First-principles data

We ran DFT (r2SCAN) on O at an interstitial site (O_i) in TaB2 (space group P6/mmm, #191) (most stable position, O coordination: 2 B) (remark: the real crystal is probably full of vacancies, unlike this ideal one) and found that its vibrational energy ħω of O in the fixed host (lowest of three modes) is 72 meV, its vibrational energy ħω of O in the fixed host (middle of three modes) is 85 meV and its vibrational energy ħω of O in the fixed host (highest of three modes) is 105 meV.
When O bound to the C vacancy in TiC (space group Fm-3m, #225) (oxygen with 6 Ti in its first coordination shell) is calculated with DFT (r2SCAN), the vibrational energy ħω of O in the fixed host (lowest of three modes) is 50 meV, the vibrational energy ħω of O in the fixed host (middle of three modes) is 50 meV and the vibrational energy ħω of O in the fixed host (highest of three modes) is 50 meV.